Task: estimate the PBEsol result for GaAlPAs [P3m1, No. 156] (biaxial ε_∥ = +0.5%, (0001) plane) (remark: doubtful).
Answer: m_e* 0.15 m₀

Task: estimate the PBE result for SnGePbSiO8 [Imm2, No. 44].
Answer: m_e* 0.15 m₀

Task: estimate the mBJ result for AlTaO4 [Pbcn, No. 60] (biaxial ε_∥ = +1%, (001) plane) (remark: doubtful).
Answer: m_e* 1.09 m₀

Q: What does PBE give for AlN [P63/mmc, No. 194] (under uniaxial strain of +1.5% in the [11-20] direction, other dimensions fixed) (remark: doubtful)?
A: The m_e* is 0.31 m₀.